Simulation summary

| crystal | symmetry | system | functional | remark | result |
|---|---|---|---|---|---|
| Sr2PtAuN | P4/mmm, tetragonal | neutral native gold interstitial, relative to the pure elements, supercell of 30 atoms | SCAN+rVV10 | doubtful: it includes the strain energy of another functional's geometry | defect formation energy 0.78 eV |
| Rb2PbTe2 | Ibam | - | HSE06 | - | calculated widest gap near the Fermi level 1.911 eV; calculated gap between filled and empty levels 1.911 eV |
| Ti5Si3 | P6_3/mcm, hexagonal | substitutional silver impurity at the silicon site, substitution level 1/12 | r2SCAN+SOC | - | density of states within about 0.4 eV of the Fermi level 0.702 states/eV per atom |
| Ga4N2PAs (010) surface | Cm, monoclinic | 5.3 Å thick film | PBEsol | - | ionization potential 5.25 eV |